Formula & Symmetry & Case & Functional & Ionization energy [eV] \\
\hline
CsRbPtCl6 & F-43m & (110) surface, 14.7 Å film & HSE06@PBE & 7.91 \\